Computed values

Compound  System  Method  Remark  Result
Si2H6* → 2 SiH3* on Si-terminated Mo3Si(110) with 3.7 PF3/nm² preadsorbed  supercell area of 1.35 nm²  harmonic transition-state theory on RPBE//rev-vdW-DF2  the layer rearranges into a higher form than its reference, and a lower one may exist; the saddle is mainly another motion than the bond's breaking  common logarithm of the rate constant of the back reaction in s⁻¹ per site, at 300 °C and unit coverages 5.6; log10 γ (reaction probability per gas-phase collision with the surface, no blocking by the layer, 300 °C) -10.3
the reaction CH3CH2I* → C2H5* + I* on Ru(0001) precovered with 9.8 O per nm²  1.02 nm² cell  harmonic transition-state theory on r²SCAN+rVV10//rev-vdW-DF2  the same calculation in rev-vdW-DF2 missed its lab check on clean surfaces' barriers; the layer rearranges into a higher form than its reference, and a lower one may exist; a structure isn't fully relaxed  common logarithm of the rate constant of the back reaction in s⁻¹ per site, at 300 °C and unit coverages 2.3
elementary step O3* → O2* + O* on O-covered Rh(211) with 7.5 preadsorbed O atoms per nm²  supercell area of 1.07 nm²  harmonic transition-state theory on RPBE//rev-vdW-DF2  an adsorbed state may be short-lived; the layer rearranges into a higher form than its reference, and a lower one may exist; no saddle, as the path falls straight to the products  common logarithm of the rate constant of the back reaction in s⁻¹ per site, at 300 °C and unit coverages -5.7
hydrogen loss from adsorbed SiH2I2 (SiH2I2* → SiHI2* + H*) on the Si/Ti-terminated C54-TiSi2(131) slab with bulk axes a < b < c  -  harmonic transition-state theory on optB88-vdW//rev-vdW-DF2  the same calculation in rev-vdW-DF2 missed its lab check on barriers; it probably has a faster way to split  common logarithm of the rate constant of the back reaction in s⁻¹ per site, at 300 °C and unit coverages 5.6; reactive sticking coefficient at 300 °C (log10) 0.0